cubic boron monoarsenide in F4̄3m (tensile axis [100], superimposed isotropic tension held at 2 GPa, remaining stresses relaxed, with the hydrostatically expanded crystal as the stress and strain reference) was studied in DFT (r2SCAN), where its smallest boron–arsenic separation at maximum stress between atoms that were neighbours at zero strain equals 2.33 Å and its maximum B–As bond length at peak stress (bonds as defined in the unstrained crystal) equals 2.33 Å.